| crystal | system | theory | remark | bond-averaged F-In ICOHP for added F atoms with In coordination number 1 [eV] | mean ICOBI per F–In bond, added F with 1 In neighbours |
|---|---|---|---|---|---|
| otherwise bare In$_2$O$_3$(111) slab in the bixbyite structure carrying 5.1 adsorbed HF per nm² | 1.78 nm² cell | r²SCAN+rVV10 | a rebuilt layer, which a real surface needn't reach; from a provisional projection | -4.50 | 0.44 |